Computed values

| Formula | Symmetry | Case | measured | Functional | Computed direct gap E_g,dir [eV] |
|---|---|---|---|---|---|
| cubic SrTiO3 | Pm-3m | -3% uniaxial strain along [001] | unstrained SrTiO3 (Pm-3m): smallest direct gap = 3.74 eV (photoelectrolysis quantum efficiency) | GW (G₀W₀@LDA) | 3.731 |
| Ba2ZrTiO6 | Fm-3m | - | - | PBE | 2.350 |